orthorhombic Ho₂SiO₄Se (space group Pbcm) by r2SCAN -> mean Bader charge (Ho) 2.17 e, mean Bader charge (Si) 3.30 e, mean Bader charge (O) -1.60 e, mean Bader charge (Se) -1.27 e
orthorhombic RbLi₂Br₂Cl (space group Cmcm) by r2SCAN+rVV10 -> mean Bader charge (Rb) 0.87 e, mean Bader charge (Li) 0.89 e, mean Bader charge (Br) -0.87 e, mean Bader charge (Cl) -0.91 e